Calculated properties

Q: What does r2SCAN meta-GGA give for Ge3 Sr1 Ta1 in P63/mmc?
A: The second-order elastic constant C11 is 186 GPa, the second-order elastic constant C12 is 59.2 GPa, the second-order elastic constant C13 is 47.6 GPa, the second-order elastic constant C33 is 170 GPa and the second-order elastic constant C44 is 63.1 GPa.

Task: estimate the r2SCAN meta-GGA result for MgZr2Se4 in P2/m.
Answer: second-order elastic constant C11 122 GPa, second-order elastic constant C12 35.7 GPa, second-order elastic constant C13 34.4 GPa, second-order elastic constant C22 122 GPa, second-order elastic constant C23 37.8 GPa and second-order elastic constant C33 102 GPa

Q: What does r2SCAN meta-GGA give for C2 Ga1 Sc4 Si1 in P-6m2?
A: The second-order elastic constant C11 is 202 GPa, the second-order elastic constant C12 is 62.5 GPa, the second-order elastic constant C13 is 40.2 GPa, the second-order elastic constant C33 is 223 GPa and the second-order elastic constant C44 is 56.9 GPa.

Task: estimate the r2SCAN+U result for Ba2 Fe1 In1 O5 in Cmc21.
Answer: second-order elastic constant C44 40.1 GPa, second-order elastic constant C55 41.7 GPa and second-order elastic constant C66 49.5 GPa